Calculations on gaseous Mo(iPr-amd)(C3H7N)Cl3 (C3H7N has SMILES CC(C)[N-2]) (from the crystal with space group P21/c, 8 formula units per primitive cell, hypothetical packing copied from the W analogue, an ordered model of a disordered crystal) with r²SCAN on an unrelaxed geometry taken from a crystal yield an energy of the S = 1 state relative to the S = 0 state of 148 kJ/mol.

With r²SCAN on geometries relaxed in each spin, we obtain for gaseous Co(C10H16)(C5Me5) (C10H16 has SMILES CC1=C(C)C(C)C(C)=C1C) (from the crystal with space group Pbca, 8 formula units per primitive cell, hypothetical packing copied from the Rh analogue) an energy of the S = 1 state relative to the S = 0 state of 100 kJ/mol.